amorphous 3:2:1 indium-gallium-zinc oxide, Zn atom (bonded to 4 O; 3.45 Å from the defect) at an O vacancy holding one H (charge +1; as H on metal; the missing O was bonded to 2 In, 1 Ga and 1 Zn; nearest metals Ga at 1.9 Å, Zn at 2.5 Å, In at 2.7 Å, In at 3.1 Å and In at 3.6 Å) by HSE06 on r²SCAN geometries (remark: such values missed their lab check; a learned potential made the glass) -> ⁶⁷Zn quadrupolar coupling constant C_Q 34.2 MHz